Computed values

Compound  Space group  Case  Functional  Work function [eV]
TiNi2Sn  Fm-3m  (110) surface, 4.3 Å thick film  r²SCAN  4.5